Calculated properties

yttrium scandium indium nitride (Y$_2$ScInN$_4$) (Pmm2), neutral Y vacancy (site 2 of 2), supercell size: 32 atoms; DD-RSH-CAM (remark: doubtful); net spin magnetic moment per cell 0.250 μB; largest on-site spin moment 0.469 μB
intermetallic Mg$_6$ZnIn$_2$ (P-62m), neutral In-on-Mg antisite defect (13-fold site), 27-atom cell, μ$_i$ = μ$_i$(pure element); TM (remark: doubtful: it includes the strain energy of another functional's geometry); formation energy 0.20 eV
nickel tantalum sulfide (NiTa$_2$S$_6$), 2D sheet; DFT-LDA; E$_{vac}$ − E$_F$ 5.82 eV
SrAg2Zn (R-3m), neutral Zn vacancy, 32-atom cell, from the pure elements; HSE (remark: doubtful: it includes the strain energy of another functional's geometry); formation energy 1.03 eV
Ruddlesden-Popper barium orthostannate, Rh incorporated on the Sn sublattice, 1 out of 5; B3PW91; calculated widest DOS gap near the Fermi level E$_F$ 2.386 eV; calculated ε(lowest unoccupied) − ε(highest occupied) 0.000 eV; net spin magnetic moment per cell 1 μB; largest on-site spin moment 0.595 μB
NbTiCAs (P-3m1), B incorporated on the C sublattice (next to 6 Nb), 1 out of 8; HSE; DOS within ~0.4 eV of E$_F$ 0.213 states/eV per atom
nickel gallium telluride (Ni$_3$GaTe$_2$), 2D sheet; GGA-PBEsol; E$_{vac}$ − E$_F$ 4.26 eV
intermetallic Ta$_2$NbW$_3$ (Cmmm), neutral Nb-on-W antisite defect (next to 2 Nb and 6 Ta), supercell size: 36 atoms; r²SCAN; mean radial shift ⟨Δr⟩ of the defect's first neighbours (negative if inward) 0.022 Å; maximum change in position of a host atom 0.026 Å
Ga$_3$InAsSb$_3$ (Cm); PET-MAD-S 1.6 (machine-learned potential); bulk elastic modulus 45 GPa
intermetallic PdGaAl (I4mm), (100) surface, 5.0 Å thick film; r²SCAN; DOS within ~0.2 eV of E$_F$ 0.358 states/eV per atom
intermetallic Hf$_2$MnIr (Fm-3m), Co incorporated on the Ir sublattice, 1 out of 8; HSE; DOS within ~0.4 eV of E$_F$ 0.203 states/eV per atom; spin polarisation near the Fermi level 23.54 %; net spin magnetic moment per cell 1.779 μB; largest on-site spin moment 1.784 μB
europium diselenide (EuSe$_2$) (Immm); GGA-PBEsol; a-axis lattice constant 4.137 Å; lattice parameter b 5.711 Å; lattice parameter c 13.05 Å; ρ 6.677 g cm⁻³; mean nearest-neighbor separation 2.712 Å; average Se nearest-neighbor distance 2.628 Å
intermetallic Ca$_2$PtAu (Fm-3m), Na incorporated on the Ca sublattice, 1 out of 16; HISS; DOS within ~0.4 eV of E$_F$ 0.321 states/eV per atom
intermetallic CoNi$_4$Ag$_3$ (Cmmm); r²SCAN; average volume per atom 13.1 A^3/atom
Sn3GeSi2 (Cm), (010) surface, 6.4 Å film, hydrogen-capped; GGA-PBEsol; E$_{vac}$ − E$_{VBM}$ 4.64 eV
GaKPo$_2$ (I4/mcm), (101) surface, 5.5 Å thick film; r²SCAN; surface energy γ 0.15 J m⁻²
HfZr2Ag (P4/mmm), (110) surface, 11.1 Å film; r2SCAN+D3(BJ)-ATM; surface energy γ 1.96 J m⁻²
cesium potassium rhodium chloride (Cs$_2$KRhCl$_6$) (Fm-3m), (110) surface, 14.9 Å thick film; DFT-LDA; calculated lowest direct bandgap 1.225 eV
KBiSSe (R3m); GGA-PBEsol; enthalpy of formation -0.81 eV/atom
strontium lanthanum indium nitride (SrLa$_2$InN) (P4/mmm), neutral N vacancy, 30-atom cell, μ$_i$ = μ$_i$(pure element); GGA-PBEsol; formation energy 3.11 eV
hafnium zirconium oxide (Hf$_2$ZrO) (C2); r²SCAN; average nearest-neighbor distance around Zr (CN = 2) 2.274 Å; average nearest-neighbor distance around Hf (CN = 2) 2.238 Å
calcium silver copper arsenide (Ca$_2$AgCu$_4$As$_3$) (C222), Se incorporated on the As sublattice (4-fold site), 1 out of 9; r²SCAN; DOS within ~0.4 eV of E$_F$ 0.277 states/eV per atom
scandium indium bismuth oxide (ScIn$_3$Bi$_2$O$_4$) (Amm2); MACE-MPA-0 (machine-learned potential); highest phonon frequency at q = 0 for the cell used in the calculation 615.7 cm⁻¹
hexagonal tantalum diboride, Se incorporated on the B sublattice, 1 out of 16; r²SCAN; a-axis lattice constant 3.148 Å; lattice parameter c 3.434 Å; average of the 3 shortest interatomic distances from the doping site 2.084 Å; atomic volume change ΔΩ/Ω$_0$ 7.833 %